Computed values

the reaction Ru(cymene)(tmm)* → Ru(cymene)* + tmm* on Ru(0001) (cymene: p-cymene, tmm: trimethylenemethane) was studied in r2SCAN+rVV10//rev-vdW-DF2 (remark: this method puts whole depositions too far uphill), where its reaction energy (each species adsorbed separately) equals -3.10 eV.

The reaction C2H5O* + H2O → EtOH + OH* at a full inhibitor layer of ethanol (bound by EtOH → C2H5O* + ½ H2; 5.9 per nm²) on bare Mo(110) surface (in-plane cell area 1.54 nm²) was studied in RPBE//r2SCAN+rVV10 (remark: r2SCAN+rVV10 missed its lab check on layers' densities and losses; the reference surface relaxed to a lower form), where its reaction energy (from the separated reactants to the adsorbed products) equals -0.02 eV, its reaction energy (from the separated reactants to the separated products) equals -0.51 eV, its reaction energy (from the separated reactants to the separated products, with the surface annealed) equals -0.70 eV and its desorption energy of the gaseous product equals -0.49 eV.

Within optB88-vdW//rev-vdW-DF2, the elementary step Al(N(CH3)2)I* → N(CH3)2* + AlI* on Al3Ta(110) (Al termination) (remark: this method puts whole depositions too far uphill; the surface itself rearranges) is found to have a reaction energy (each species adsorbed separately) of 0.60 eV.

Within optB88-vdW//rev-vdW-DF2, the reaction Mo(NH)Cl2* + H* → Mo(NH)Cl* + HCl* on Mo/N-terminated β-Mo2N(001) (remark: this method puts whole depositions too far uphill) is found to have a reaction energy (each species adsorbed separately) of 1.58 eV.